Q: What does r2SCAN on r2SCAN+rVV10 geometries give for γ-InSe (R3m) with Cd on 2% of the In sites (3.4×10²⁰ cm⁻³) (bulk layered crystal, periodic array of neutral dopants, site beside 3 Se and 1 In (in its layer's upper half, along z), at the undoped r2SCAN+rVV10 lattice, site symmetry 3m, no spin-orbit coupling) (remark: not checked against measurements; another form is close in energy, and other methods may prefer it)?
A: The shift of the valence band edge on doping (aligned at the host's cores) is 0.049 eV, the spectral weight kept by the valence band edge is 97 %, the share of the valence band edge on Cd is 1.3 %, the shift of the conduction band edge on doping (aligned at the host's cores) is 0.040 eV, the spectral weight kept by the conduction band edge is 99 % and the share of the conduction band edge on Cd is 0.5 %.

Q: What does HSE06 on r2SCAN geometries give for an O atom (bonded to 3 Ga; 3.12 Å from the defect) at an O vacancy holding one H (charge +1; as H on metal; the missing O was bonded to 3 Ga; nearest metals Ga at 1.6 Å, Ga at 2.0 Å, Ga at 3.0 Å, Ga at 3.1 Å and Zn at 3.3 Å) in Ga-Zn-O in the amorphous phase (Ga:Zn at. ratio 5:1) (remark: such values missed their lab check; a learned potential made the glass; includes a lasting rearrangement of the glass)?
A: The quadrupole coupling C_Q of ¹⁷O is 6.36 MHz.

Q: What does binary-encounter-Bethe (BEB) theory on Hartree-Fock orbitals with an ωB97M-V threshold give for gaseous NS (name: nitrogen monosulfide) (remark: this method missed its lab check)?
A: The peak total electron-impact ionization cross section is 4.65 Å².

Q: What does rev-vdW-DF2 give for the band of the symmetric Mo-C stretch of CH2 bonded to two Mo and O (mixed with the skeletal bend at O bonded to C and two Mo; skeletal bend at Mo bonded to C and 10 Mo; one mode per cell) at the reacting site after the step OMe* → H2C=O* + H* (earlier: OMe is adsorbed alone) on bare Mo(110) surface (1.1 nm² per periodic cell) (remark: such values missed their lab check in r2SCAN+rVV10; the product may have lower forms)?
A: The harmonic wavenumber is 425 cm-1.

Q: What does r2SCAN molecular dynamics give for the recoil ejection of As from the surface of bare In0.5Ga0.5As(110) (kick 25° from the outward normal at a random open azimuth to the As atom, which has 2 As-In and 1 As-Ga bonds to the surface and is outermost, 1.46 nm² cell at 0 K, one trajectory after a recoil of 7.719 eV)?
A: The kinetic energy of the As along the normal (at 13.31 fs) is 5.61 eV, the kinetic energy of the As along the normal (at 26.93 fs) is 4.17 eV, the kinetic energy of the As along the normal (at 46.17 fs) is 2.54 eV, the kinetic energy of the As along the normal (at 65.87 fs) is 1.93 eV, the kinetic energy of the As along the normal (at 91.4 fs) is 1.37 eV and the kinetic energy of the As along the normal (at 119.95 fs) is 0.93 eV.

Task: estimate the RPBE on r2SCAN geometries result for the Si_{i} defect in hexagonal ZrB2 (space group P6/mmm) (remark: not checked against measurements; may not be converged with the cell's size; it pushes an atom of B off its site).
Answer: solution energy (against bulk Si) 7.12 eV

Q: What does RPBE//rev-vdW-DF2 give for Al(CH3CH(CH2)CH3)2* + CuI* → Al(CH3CH(CH2)CH3)2I* + Cu* on the Al/Cu-terminated (101) surface of θ-CuAl2 (remark: this method puts whole depositions too far uphill)?
A: The reaction energy (each species adsorbed separately) is 0.10 eV.

Task: estimate the r2SCAN molecular dynamics result for the recoil ejection of O from the surface of rearranged form of amorphous HfO2 with F (kick along the outward normal to the O atom, which has 2 O-Hf bonds to the surface and lies 2.49 Å below the highest atom, 1.19 nm² cell at 0 K, one trajectory after a recoil of 13.32 eV) (remark: a learned potential made the glass).
Answer: rise of the O (at 4.33 fs) 0.54 Å, rise of the O (at 9.06 fs) 1.07 Å, rise of the O (at 13.57 fs) 1.51 Å, rise of the O (at 20.06 fs) 2.04 Å, rise of the O (at 27.84 fs) 2.57 Å and rise of the O (at 35.35 fs) 3.01 Å

Q: What does HISS give for Rh on In's site in bixbyite In2O3 (space group Ia-3) (on the In site with 6 O neighbours at a mean 2.18 Å, net spin 2 μB at charge +2 and 1 μB at charge +1) (remark: the carrier changes its orbital on the way; such barriers missed their lab check, and real ones can be far lower)?
A: The Marcus capture barrier (electron capture at charge +2) is 1.14 eV.

Task: estimate the LAK with a full core hole on r2SCAN geometries result for an O atom (of a hydroxyl; neighbours Ga at 1.88 Å (which has 4 O), Zn at 2.15 Å (5 O), In at 2.32 Å (6 O); H at 1.023 Å; 1.02 Å from the defect) at interstitial H (charge +1; as a hydroxyl; nearest metals In at 2.5 Å, Ga at 2.6 Å, Zn at 2.6 Å, In at 2.6 Å and In at 2.7 Å) in amorphous In-Ga-Zn oxide (In:Ga:Zn = 3:1:1) (1 eV broadening, energy scale calibrated to ZnO's measured peak) (remark: not checked against measurements; a learned potential made the glass).
Answer: peak cross-section of the O K-edge absorption (1st of 2 peaks) 1.00 Mb and peak cross-section of the O K-edge absorption (2nd of 2 peaks) 1.24 Mb

Task: estimate the optB88-vdW on rev-vdW-DF2 geometries result for an ordered monolayer of the alcohol C12H26O (R-OH → RO* + H*, R = dodecyl, H* on a surface anion) on bare tetragonal SrTiO3(001), TiO2-ended (packing density 3.3 molecules/nm², 1 per supercell) (remark: this kind of calculation missed its lab check; such changes were mostly too negative).
Answer: change in work function on coating (the step in the vacuum level, with no band bending) -0.64 eV

Q: What does BEEF-vdW on rev-vdW-DF2 geometries give for an ordered monolayer of the carboxylic acid C13H26O2 (R-COOH → RCOO* + ½ H2, R = dodecyl) on pristine Ir(111) (packing density 4.49 molecules/nm², 2 per supercell) (remark: not checked against measurements; a thicker slab probably binds a little more strongly)?
A: The reaction energy per molecule (from the uncoated surface and the gas, negative if favourable) is -1.21 eV.

Task: estimate the PBEsol on r2SCAN geometries result for Fe migration by the vacancy mechanism in Ta2C (space group P-3m1) (on Ta's site, paired with a vacancy of Ta, rich limits set by the pure elements or spontaneous vacancies, ignoring other compounds) (remark: the same calculation in r2SCAN missed its lab check; diffusion in real samples may be far faster).
Answer: activation energy of diffusion with equilibrium vacancies (Ta-rich) 7.99 eV and activation energy of diffusion with equilibrium vacancies (C-rich) 6.99 eV

Q: What does LAK on r2SCAN geometries give for a Zn atom (with a share of the trapped electrons; neighbours O at 1.93, 2.00 and 2.05 Å; nearest metal Zn at 2.59 Å; 1.72 Å from the defect) at an O vacancy (charge 0; the missing O was bonded to 1 In and 3 Zn; nearest metals Zn at 1.7 Å, Zn at 1.7 Å, Zn at 1.7 Å, In at 2.5 Å and In at 3.4 Å) in In-Zn-O in the amorphous phase (In:Zn at. ratio 1:5) (remark: such values missed their lab check; a learned potential made the glass)?
A: The quadrupole coupling C_Q of ⁶⁷Zn is 16.9 MHz and the field-gradient asymmetry η is 0.64.

Q: What does DFT-r2SCAN give for an extra Ag atom in silicon-rich hydrogenated amorphous silicon nitride (SiN:H) with 13% H (charge -1, Fermi level at mid-gap, mean over cells' lowest sites) (remark: not checked against measurements; the glass is a bond-switching model)?
A: The solution energy (against bulk Ag) is 1.51 eV and the solution energy (against a free Ag atom) is -1.36 eV.

Task: estimate the HSE06 (partly with r2SCAN force constants) + T-matrix and Boltzmann transport result for the Ba_{C} defect in cubic diamond (C) (q = +2, S = 2/2, without phonon–carrier scattering, n_def = 1×10²⁰ cm⁻³) (remark: the same calculation in r2SCAN missed its lab check on dopants that give free carriers; leaves out scattering by the defect's spin or reorientation; from a small supercell, whose images affect the defect strongly).
Answer: lattice thermal conductivity at 300 K (free paths limited by boundaries to 20 nm) 60.1 W/(m K), lattice thermal conductivity at 300 K (free paths limited by boundaries to 100 nm) 153 W/(m K) and lattice thermal conductivity at 300 K (free paths limited by boundaries to 1000 nm) 275 W/(m K)